Compound & Symmetry & Case & Functional & Remark & Result \\
\hline
β-Si3N4 & P63/m & C on Si's site next to interstitial O, charge -1, spin 1/2, about C1 symmetry, nucleus: N with 3 Si at 1.72 to 1.76 Å, 2.92 Å from the atom with the most spin & HSE06 & this charge is never the stable one & isotropic ¹⁴N hfcc 3.17 MHz; ¹⁴N anisotropic hyperfine constant b (A∥ = a + 2b) 2.85 MHz; ¹⁴N quadrupole coupling constant e²qQ/h -1.85 MHz; EFG asymmetry parameter η 0.13; spin density integrated over the atom's Voronoi cell 0.047 electrons; spin-up minus spin-down s occupation in the atom's PAW sphere 0.002 electrons \\
non-crystalline SiO2 bearing 4.1 fluorine atoms per nm² & - & etch step (*O)SiF3 + CF4(g) → *OCF3 + SiF4(g) (CF4 breaking the last Si-O back bond; once the site has reacted with 1 HF), Si site, reactant r(Si-F) = 1.56, 1.57, 1.57 Å and r(Si-O) = 1.61 Å, rupture of the 1.61 Å bond, A_cell = 1.45 nm² & r²SCAN+rVV10 & one patch of a glass that a learned potential made; one site of one small amorphous model; the surface is metastable, as it has a lower form & ΔE_ZPE, adsorbed reactant to TS -0.01 eV; zero-point energy difference, transition state minus isolated reactants 0.01 eV; zero-point energy correction to the adsorption energy prior to reaction 0.02 eV; zero-point contribution to ΔE_rxn from separated reactants to separated products -0.01 eV \\
fluorine adatom on amorphous InGaZnO4 with a surface OH density of 6.9 per nm² & - & coverage of 0.86 × 10¹⁴ cm⁻² & r²SCAN+rVV10 & one small patch, and a learned potential made the glass; the surface is metastable, as it has a lower form & min. d(F–Ga), adsorbate F to surface Ga 1.85 Å \\
CoCp2 adsorbed on bare monoclinic HfO2(-111) & - & 0.76 intact molecules per nm² & RPBE-D3//r²SCAN+rVV10 & not checked against measurements & adsorption energy, defined as E(adsorbate/surface) − E(surface) − E(free adsorbate) -0.88 eV \\
Ag at the [1-10]-tilt Σ3 (111) symmetric grain boundary in bcc Mo & - & GB solute coverage = 1.45 atoms nm⁻² & r²SCAN & this method missed its lab check & segregation energy at the most favorable segregation site, referenced to the lowest-energy bulk Mo site (negative means segregation is favorable) -1.32 eV \\
neutral Rb atom interacting with a neutral Pb atom in vacuum & - & lowest-energy electronic state found & scalar-relativistic r²SCAN & - & ε_HOMO(R = 2.4 Å) -2.94 eV; ε_HOMO(R = 2.6 Å) -3.09 eV; ε_HOMO(R = 2.8 Å) -3.22 eV \\
clean Si(100)-p(2×2) surface with asymmetric dimers & - & B atom (in BF2; bonded to 2 F, and to Si of the surface) of reacted BF3 (split into BF2 (on Si) and F (on Si)), coverage 0.85 × 10¹⁴ cm⁻² & PBEsol ΔSCF on r²SCAN+rVV10 geometries & its lab check passed, but had no case like this; other products may be lower; less sure, as electrons probably drifted into a level that the hole pulls down & EB(B 1s) (adsorbate-free surface E_vac = 0, calibrated to one experimental line) 197.43 eV \\
Cu2O(100) slab with 5.6 bridge-bonded OH per nm² (native Cu oxide model) & - & reaction O-H* + MoCl5 → O-MoCl4* + HCl at a full inhibitor layer of butylphosphonic acid (bound by BuPO3H2 + OH* → PC4H10O3* + H2O; 5.6 per nm²), less one molecule per cell,, 1.43 nm² slab cell, gas phase at 10 Pa & transition-state theory on optB88-vdW//r²SCAN+rVV10 & not checked against measurements; a higher saddle may lie on the way; a surface atom is drawn up, over an unknown barrier; an unconfirmed saddle; the reference layer relaxed to a lower form; with estimated vibrations & log10 of the reactive uptake coefficient at 400 °C -7.2 \\
amorphous In-Ga-O with In:Ga = 3:1 & - & O atom (bonded to 2 In and 2 Ga; 3.06 Å from the defect) at an O vacancy (charge 0; the missing O was bonded to 2 In and 1 Ga; nearest metals Ga at 1.6 Å, In at 2.2 Å, In at 2.6 Å, Ga at 3.0 Å and In at 3.6 Å) & r²SCAN & such values missed their lab check; a learned potential made the glass & ¹⁷O quadrupolar coupling constant C_Q -2.60 MHz; EFG asymmetry parameter η 0.47 \\
clean (110) surface of tungsten & - & reaction Hf(MeCp)2Me(OMe) → Hf(MeCp)2(OMe)* + Me* (Hf(MeCp)2Me(OMe) = methoxo(methyl)bis(methylcyclopentadienyl)hafnium) at a full inhibitor layer of bis(dimethylamino)dimethylsilane (bound by SiMe2(NMe2)2 → SiC4H12N* + C2H6N*; 1.3 per nm²), slab cell with a surface area of 1.48 nm² & r²SCAN+rVV10 & not checked against measurements; a product has no bond to the surface, and might desorb; the inhibitors move aside, over an unknown barrier & reaction energy to the adsorbed products, relative to the separated reactants 0.58 eV \\
Cp adsorbed on Ru(10-15) & - & - & optB88-vdW//rev-vdW-DF2 & the same calculation in rev-vdW-DF2 missed its lab check & reaction energy of formation from gaseous CH4 and gaseous H2 3.41 eV \\
uncovered (111) face of CoSi2 with a terminal silicon–cobalt–silicon trilayer & - & surface Co atom (bonded to 4 Si, and to N of the adsorbate; 0.7 Å above the adsorbate-free surface's top heavy atom) beside reacted N2O (split into N2 (on Co) and O (on Si)), coverage 0.91 × 10¹⁴ cm⁻² & PBEsol ΔSCF on r²SCAN+rVV10 geometries & its lab check passed, but had no case like this; its calibration, in a metal, may not carry over; other products may be lower & Co 2p3/2 binding energy (referenced to the Fermi level, calibrated to one measured line) 778.28 eV \\
reaction Ti(N(CH3)2)(Cp)* → Ti(N(CH3)2)* + (Cp)* on Si-terminated C49-TiSi2(021) (axes a < c < b) & - & - & RPBE//rev-vdW-DF2 & this method puts whole depositions too far uphill & reaction energy with each species adsorbed separately 0.50 eV \\
NbP & I41md & free-standing 0.5 nm thick (100) film, 3 atomic layers, 300 K, current along [001] & r²SCAN & not checked against measurements; magnetic here, unlike the bulk, perhaps spuriously; functionals differ widely on its moments & width-normalized ballistic conductance at ΔEF = -0.2 eV 1.59 G₀/nm; width-normalized ballistic conductance at ΔEF = -0.1 eV 1.58 G₀/nm; width-normalized ballistic conductance at ΔEF = +0.1 eV 1.06 G₀/nm; width-normalized ballistic conductance at ΔEF = +0.2 eV 1.19 G₀/nm \\
interstitial B at the coincidence interface of C54 TiSi2(001) with Si-terminated 3C-SiC(111) & - & one solute atom in 0.59 nm², cells matched 3:7 at the surfaces, in-plane twist 10.7°, SiC strains 1.6% and 1%, abc setting ordered shortest to longest & r²SCAN & not checked against measurements; an idealized interface, with no sites tried inside the SiC; a lower, rearranged form isn't counted; includes a transfer of charge that parted faces wouldn't have & E_seg^FS, interstitial solute from bulk TiSi2 to the SiC fracture surface (negative = bound) -1.20 eV \\
gas-phase dissociative electron attachment e⁻ + W(iPr)F5 → WF5 + iPr⁻ & - & - & r²SCAN-D4//ωB97X-D3(BJ) & not checked against measurements & thermodynamic threshold (T = 0 K) 2.40 eV \\
Si–H bond-breaking reaction of Si(GeH3)F2–H, a cluster model for SiGe, with OH⁻(aq) & - & associative pathway, 3 additional explicit waters, etchant concentration 1 mol/L & PBE0-D3(BJ)/SMD//B3LYP-D4 & this method missed its lab check; no saddle was found, so a constrained structure stands in for it & ΔG_TS1 referenced to the separate reactants (Si–O bond making and H transfer, T = 25 °C) 41.8 kJ/mol \\
reaction of RhCl(CO)2 with SiHCl3 to form Rh(SiCl3)(CO)2 and HCl in the gas phase & - & - & PW6B95-D3(BJ) on a saddle from the learned potential OrbMol-v2 & not checked against measurements; DFT didn't confirm this saddle & Eel(TS) − ΣE_el(isolated reactants) for the singlet path 110.2 kJ/mol \\
gas-phase reaction CH3CH2OH + cyclo[OSiH2OSiH2OSiH2OSiH2] → CH3CH2OSiH2OSiH2OSiH2OSiH2OH & - & second reactant: a molecular model of a siloxane ring of four Si; surface modeled: silica & PBE0-D3(BJ)//ωB97X-D3(BJ) & not checked against measurements & enthalpy change of the reaction at 298 K -18.8 kJ/mol \\
B-doped polar orthorhombic Hf0.5Zr0.5O2 (Pca2₁) with B on 6.25% of cation sites and charge-compensating vacancies on 1.56% of O sites & - & cell and ions relaxed to zero stress, single Hf15Zr15B2O63 SQS cell & PBEsol & not checked against measurements & tr(ε∞)/3 5.14 \\
gaseous Ti(C5Me5)(OMe)2 & - & name: dimethoxo(pentamethylcyclopentadienyl)titanium & r²SCAN-D4//ωB97X-D3(BJ) & not checked against measurements; a ground state's spin is unsure; more diffuse functions might bind the anion more; the ion is at best metastable & AEA -0.05 eV; vertical photodetachment energy of the anion 0.03 eV \\
hydrogenation of the surface acac ligand to Hacac* by CH3CH2OH*, leaving CH3CH2O*, on Ni(111) & - & Hacac: acetylacetone (enol), acac: acetylacetonate & harmonic transition-state theory on r²SCAN+rVV10//rev-vdW-DF2 & the same calculation in rev-vdW-DF2 missed its lab check on barriers & 300 °C reverse rate constant per site at unit coverages, log10(k/s⁻¹) 11.9 \\
the reactant complex of the gas-phase ligand exchange Ir(CH2CHCH2)(CO)3 + AlCl3 → IrCl(CO)3 + Al(CH2CHCH2)Cl2 & - & singlet & ωB97M-V//ωB97X-D3(BJ) & not checked against measurements & relative enthalpy ΔH at 298 K (isolated reactants taken as zero) -111.4 kJ/mol \\
gas-phase dissociative ionization e⁻ + MoCl2(OEt) → MoCl(OEt) + Cl⁺ + 2 e⁻ & - & - & r²SCAN-D4//ωB97X-D3(BJ) & not checked against measurements & thermodynamic threshold (T = 0 K) 17.32 eV \\